## SnCd4Se5 in I-4, +2% biaxial strain in the (001) plane
DFT-PBEsol results
remark: without LO-TO splitting
ω_max(Γ): 179 1/cm

## TiPtPd in P4/nmm
MACE-MPA-0 (machine-learned potential) results
remark: without LO-TO splitting
ω_max(Γ): 219 1/cm

## Ti₃N₄ in C2/m
MACE-MPA-0 (machine-learned potential) results
remark: without LO-TO splitting
ω_max(Γ): 724 1/cm

## β-GaS in P6₃/mmc, +2% axial strain in the [11-20] direction
rVV10 results
remark: without LO-TO splitting
ω_max(Γ): 338 1/cm
measured: unstrained GaS (β, P63/mmc): highest zone-centre phonon 357.6 cm⁻¹ (298 K, A1g mode, Raman)